DFT results

trigonal TiCr3Al2C2 in P3m1, -2.4% axial strain in the [11-20] direction
functional: PBEsol
mean lateral strain ε_lat: 0.508 %

hexagonal TaMo2N3 in P-6m2, +1% axial strain in the [0001] direction
functional: PBEsol
mean lateral strain ε_lat: -0.257 %

Pt6GeSi2 in P-62m, -1% uniaxial strain along [11-20]
functional: PBEsol
mean lateral strain ε_lat: 0.478 %

rhombohedral TiCr3O6 in R3, +1% axial strain in the [1-100] direction
functional: PBEsol
mean lateral strain ε_lat: -0.341 %

TiSSe in P-3m1, -1% uniaxial strain along [1-100]
functional: PBE+D3(BJ)
mean lateral strain ε_lat: 0.199 %

tetragonal V5B2Si in I4/mcm, +1% axial strain in the [110] direction
functional: r2SCAN
mean lateral strain ε_lat: -0.211 %

rhombohedral ordered ZnSe0.5Te0.5 in R3m, +1% axial strain in the [0001] direction
functional: r2SCAN
mean lateral strain ε_lat: -0.252 %

rhombohedral LaAlO3 in R-3c, +2.25% uniaxial strain along [11-20]
functional: PBEsol
mean lateral strain ε_lat: -0.531 %

rutile-type IrO2, +2% axial strain in the [001] direction
functional: r2SCAN
mean lateral strain ε_lat: -0.637 %

tetragonal TiVO4 in I-4m2, +3.6% axial strain in the [001] direction
functional: PBE
mean lateral strain ε_lat: -1.054 %

hexagonal WMoS2Se2 in P-6m2, -1% axial strain in the [1-100] direction
functional: PBE+D3(BJ)
mean lateral strain ε_lat: 0.174 %

Sn2Ge5Si5 in P3m1, +1% uniaxial strain along [11-20]
functional: PBE
mean lateral strain ε_lat: -0.202 %

trigonal Ga2AlP2As in P3m1, +2% axial strain in the [1-100] direction
functional: PBEsol
mean lateral strain ε_lat: -0.460 %

Y3Ni6Si2 in Im-3m, +2.4% uniaxial strain along [111]
functional: PBE
remark: doubtful
mean lateral strain ε_lat: -0.599 %

FeCoO2 in P3m1, +1.5% uniaxial strain along [0001]
functional: PBEsol
remark: doubtful
mean lateral strain ε_lat: -0.581 %

1T-SnSe2, +1% axial strain in the [1-100] direction
functional: PBE+D3(BJ)
mean lateral strain ε_lat: -0.326 %

trigonal ordered AlP0.5As0.5 in P3m1, -1% axial strain in the [0001] direction
functional: PBEsol
mean lateral strain ε_lat: 0.222 %

trigonal TiMoSTe3 in P3m1, -1.5% axial strain in the [0001] direction
functional: rev-vdW-DF2
mean lateral strain ε_lat: 0.150 %

NaAgO in I4/mmm, -1% uniaxial strain along [001]
functional: PBE
mean lateral strain ε_lat: 0.185 %

Rb2Ni3S4 in Fmmm, -2.25% uniaxial strain along [010]
functional: PBEsol
mean lateral strain ε_lat: 0.840 %

CuH2AsO4 in Pna21, -1.5% uniaxial strain along [010]
functional: PBE
mean lateral strain ε_lat: 0.449 %

trigonal ordered Mg0.5Zn0.5O in P3m1, -1.5% axial strain in the [1-100] direction
functional: PBE
mean lateral strain ε_lat: 0.526 %

rhombohedral Y2Zn17 in R-3m, +1.2% axial strain in the [0001] direction
functional: PBEsol
mean lateral strain ε_lat: -0.232 %

Al3NPAs in P3m1, +1.5% uniaxial strain along [0001]
functional: PBE
mean lateral strain ε_lat: -0.356 %

BiSbS3 in R3m, -3% uniaxial strain along [1-100]
functional: PBE+D3(BJ)
mean lateral strain ε_lat: 1.004 %

rhombohedral Hf5CN4 in R-3m, -0.75% axial strain in the [1-100] direction
functional: PBE
mean lateral strain ε_lat: 0.201 %

rhombohedral NaLiNb2O6 in R3, +2% axial strain in the [0001] direction
functional: PBEsol
mean lateral strain ε_lat: -0.495 %

tetragonal WO3 in P4/ncc, +1.5% uniaxial strain along [110]
functional: PBEsol
mean lateral strain ε_lat: 0.309 %

Pt3Cu in Pmmm, -1.2% uniaxial strain along [001]
functional: PBE
remark: doubtful
mean lateral strain ε_lat: 0.416 %

tetragonal ordered Zr0.5Ti0.5O2 in I-4m2, +0.5% axial strain in the [110] direction
functional: PBEsol
mean lateral strain ε_lat: -0.209 %

AuPbO2 in P63/mmc, +0.8% uniaxial strain along [0001]
functional: PBE
mean lateral strain ε_lat: -0.433 %

trigonal Co5Pd in P-3m1, -0.8% axial strain in the [1-100] direction
functional: PBEsol
mean lateral strain ε_lat: 0.241 %